Computed values

cubic V in Im-3m, Bᵢ, energetically preferred site, surrounded by 6 V, B chemical potential set by rhombohedral α-B by RPBE on rescaled r2SCAN geometries (remark: the same calculation in r2SCAN missed its lab check on heats of solution; run without spin, though r2SCAN would give the crystal moments) => solution energy (without zero-point energy) 0.15 eV
cubic Mo₃Si in Pm-3n, copper hopping between interstitial positions by r²SCAN => Bader charge of Cu (at the transition state) -1.01 e, magnetic moment of Cu (at the transition state) 0 μB, relaxation volume (at the transition state) 19.0 Å³, shortest Cu-Si distance (at the transition state) 1.96 Å, shortest Cu-Mo distance (at the transition state) 2.24 Å
aminated (001)-oriented monoclinic HfO₂ with surface densities of 3.8 nm⁻² for bridging NH₂ and 3.8 nm⁻² for bridging OH, C atom (in C8H25HfN4; bonded to 3 H and N; one of 8 alike) of reacted Hf(NMe2)4 (turned into C8H25HfN4 (with H from the slab, on N and O)), adsorbate coverage of 0.95 per nm² by r2SCAN ΔSCF on r2SCAN+rVV10 geometries (remark: not checked against measurements; the surface is metastable, as it has a lower form; other products may be lower) => core-level C 1s binding-energy shift (relative to C bonded to 3 H and N in gaseous Hf(NMe2)4, a mean over 8 such atoms) -1.32 eV, initial-state part of the C 1s shift (relative to C bonded to 3 H and N in gaseous Hf(NMe2)4, a mean over 8 such atoms) -0.11 eV, final-state (screening) part of the C 1s shift (relative to C bonded to 3 H and N in gaseous Hf(NMe2)4, a mean over 8 such atoms) -1.21 eV
amorphous InGaZnO₄ with 6.9 OH groups/nm², surface O atom (bonded to Ga, and to Si of the adsorbate; 0.4 Å above the adsorbate-free surface's top heavy atom) beside the adsorbed product of the step O-SiCl3* + H2O → O-SiCl2(OH)* + HCl (earlier: SiCl4 binds at O-H and loses Cl as HCl), adsorbate coverage of 0.86 per nm² by PBEsol ΔSCF on r2SCAN+rVV10 geometries (remark: its lab check passed, but had no case like this; one small patch, and a learned potential made the glass; the surface is metastable, as it has a lower form; the product may have lower forms) => core-level O 1s binding energy (from the vacuum level of the adsorbate-free surface, calibrated to one measured line) 536.27 eV, core-level O 1s binding-energy shift (relative to the substrate's own line) 1.63 eV
tetragonal IrO₂ in P4₂/mnm, N at a vacancy trap on the O sublattice, N coordination: 3 Ir + 1 O, incl. E_f of the O vacancy, μ_N from N₂(g), μ_O from elemental O by PBEsol on rescaled r2SCAN geometries (remark: not checked against measurements) => solution energy (without zero-point energy) 1.72 eV, solution energy (with zero-point energy from r2SCAN) 1.77 eV
the reaction iPr-amd* → CH3CH(CH3)NCCH3* + CH3CH(CH3)N* on Al/Cu-terminated η2-CuAl(001) (axes b < c < a), iPr-amd: N,N'-diisopropylacetamidinate by optB88-vdW//rev-vdW-DF2 (remark: the same calculation in rev-vdW-DF2 missed its lab check) => activation barrier from the adsorbed reactant 1.08 eV
SiC in F-43m, Ta on Si's site at the C core of the 90° Shockley partial, Burgers vector 1/6⟨112⟩, line along ⟨110⟩, glide plane (111), core structure: glide set, with the double-period reconstruction, one defect per 12.3 Å of line by r²SCAN (remark: this method missed its lab check in Si) => binding energy to the dislocation (positive if they attract, Fermi level 0.52 eV above the valence band) 0.94 eV, binding energy to the dislocation (positive if they attract, Fermi level 1.72 eV above the valence band) 2.16 eV
amorphous In-Zn oxide (In:Zn = 5:1), O atom (of a hydroxyl; neighbours In at 2.18 Å (which has 6 O), In at 2.19 Å (5 O), In at 2.32 Å (6 O); H at 0.983 Å; 0.98 Å from the defect) at interstitial H (charge +1; as a hydroxyl; nearest metals Zn at 2.3 Å, In at 2.4 Å, In at 2.4 Å, In at 2.6 Å and In at 3.7 Å), 1 eV broadening, energy scale calibrated to ZnO's measured peak by LAK with a full core hole on r2SCAN geometries (remark: such values missed their lab check; a learned potential made the glass) => onset of the O K-edge absorption (where the cross-section reaches 0.25 Mb) 533.18 eV, centroid of the O K-edge absorption (over 528 to 548 eV) 539.48 eV, peak energy of the O K-edge absorption (1st of 2 peaks) 535.9 eV, peak energy of the O K-edge absorption (2nd of 2 peaks) 540.5 eV
α-AlF3(01-12) at its sixfold site, ligand transfer F* + AlH(CH3)2 → H* + AlF(CH3)2, which hands H to a top Al atom (originally bonded to 6 F), 1.92 nm² cell by rev-vdW-DF2//r2SCAN+rVV10 (remark: not checked against measurements) => adsorption energy before reaction (negative if bound) -2.28 eV, reaction energy (from the separated reactants to the separated products) -0.08 eV, reaction energy (from the separated reactants to the adsorbed products, before desorption) -2.58 eV, desorption energy of the gaseous product 2.50 eV
amorphous In-Ga-Zn oxide (In:Ga:Zn = 1:4:1), O atom (bonded to 2 In and 1 Zn at 1.89 to 2.12 Å), defect-free, quenched sample 5 by r²SCAN (remark: such values missed their lab check; a learned potential made the glass) => quadrupole coupling C_Q of ¹⁷O 4.84 MHz, field-gradient asymmetry η 0.69
Si₃H₈* dissociation to SiH₃SiH₂SiH₂* and H* on the Ni/Si-terminated NiSi(111) surface at a preadsorbed PF₃ coverage of 2.6 nm⁻², lateral cell area: 1.16 nm² by rev-vdW-DF2 (remark: this method missed its lab check on clean surfaces' barriers; any barrier to entering the layer is left out) => energy of the transition state relative to the gas-phase reactant -0.25 eV
reaction Al(dmap)I* → AlI* + dmap* on Al/Cu-terminated θ-CuAl2(101), dmap: 1-dimethylamino-2-propoxide by harmonic transition-state theory on r2SCAN+rVV10//rev-vdW-DF2 (remark: the same calculation in rev-vdW-DF2 missed its lab check on barriers) => log10 of the forward rate constant in s⁻¹ (200 °C) -3.5, log10 of the forward rate constant in s⁻¹ (300 °C) -0.5, log10 of the forward rate constant in s⁻¹ (400 °C) 1.6, log10 of the backward rate constant in s⁻¹ (300 °C, per site at unit coverages) 5.4
wurtzite ZnO in P63mc, Re on Zn's site, net spin 2 μB at charge +3 and 3 μB at charge +2 by DD-r2SCAN (remark: such values missed their lab check) => vertical photoionization energy (electron release from charge +2) 2.42 eV, vertical emission energy if radiative (hole capture at charge +2) 0.93 eV
MgO in Fm-3m, Sc on Mg's site next to a vacancy of Mg, charge +2, spin 3/2, about C2v symmetry, nucleus: Mg with 6 O at 2.01 to 2.24 Å, 2.24 Å from the atom with the most spin, mean of 2 alike by HSE (remark: the isotropic part lacks core polarization) => principal ²⁵Mg hyperfine value (smallest in size) 1.35 MHz, principal ²⁵Mg hyperfine value (middle in size) 2.16 MHz, principal ²⁵Mg hyperfine value (largest in size) 2.17 MHz
CH₃CH₂I(ads) → C₂H₅(ads) + I(ads) on Ir(111) at a CH₂CHCH₂ precoverage of 2.9 nm⁻², lateral cell area: 1.03 nm² by harmonic transition-state theory on optB88-vdW//rev-vdW-DF2 (remark: the same calculation in rev-vdW-DF2 missed its lab check on clean surfaces' barriers; the program warned about an electronic state; the layer rearranges into a higher form than its reference, and a lower one may exist) => log10 of the forward rate constant in s⁻¹ (200 °C) 7.1, log10 of the forward rate constant in s⁻¹ (300 °C) 8.2, log10 of the forward rate constant in s⁻¹ (400 °C) 9.0, log10 of the backward rate constant in s⁻¹ (300 °C, per site at unit coverages) -1.7
thermal ALD of Rh on Rh(211) using Rh(acac)3 and O₃, doses: 10 Pa for 2 s then 100 Pa for 10 s, with 5 s purges, acac: acetylacetonate by a mean-field microkinetic model on rev-vdW-DF2 (worse than guessing on published processes) (remark: this model missed its lab check; every site acts as a step edge in the model; the model has no sink for the precursor's carbon, so any that stays limits growth; crowding rests on a rough rule; saturation is unsure, as dense layers rebuild the surface; self-limited growth) => net Rh growth per cycle (100 °C) 0.37 atoms/nm², net Rh growth per cycle (200 °C) 0.86 atoms/nm², net Rh growth per cycle (300 °C) 1.8 atoms/nm², net Rh growth per cycle (400 °C) 1.2 atoms/nm²